Formula & Symmetry & Case & Theory & Strain normal to the (0001) plane [%] \\
\hline
trigonal Li$_2$AgHF$_2$ & P$\bar{3}$m1 & ε$_{biax}$ = -0.75% in the (0001) plane & PBEsol & 0.374 \\
trigonal CdZnSSe & P3m1 & ε$_{biax}$ = +2% in the (0001) plane & PBE & -1.381 \\
hexagonal Cd$_4$Ca$_4$As$_3$PCl$_4$ & P$\bar{6}$m2 & ε$_{biax}$ = -0.5% in the (0001) plane & PBE & 0.125 \\
hexagonal MgS & P6$_3$mc & ε$_{biax}$ = +3% in the (0001) plane & PBEsol & -2.688 \\
hexagonal WMo$_3$N$_4$ & P$\bar{6}$m2 & ε$_{biax}$ = -1.5% in the (0001) plane & PBE & 0.830 \\
trigonal Mg$_4$GeSiO$_8$ & P3m1 & ε$_{biax}$ = +1.5% in the (0001) plane & PBE & -0.534 \\
trigonal HfZrS$_2$Se$_2$ & P3m1 & ε$_{biax}$ = +2.4% in the (0001) plane & PBE+D3(BJ) & -1.027 \\
Ru5Pt & P-6m2 & +1.5% biaxial strain in the (0001) plane & PBE & -0.931 \\